Computed values

HgCoBr$_{4}$ (No. 112)
functional: r2SCAN+U+rVV10
field gradient Vzz (Hg): 1.00 ×10²¹ V/m²
field gradient's asymmetry (Hg): 0.00
quadrupole coupling size (Hg): 9.35 MHz
highest NQR line (Hg): 4.68 MHz

CoRh$_{6}$Pt$_{2}$ (No. 12)
functional: r²SCAN
field gradient Vzz (Pt): 1.06 ×10²¹ V/m²
field gradient's asymmetry (Pt): 0.97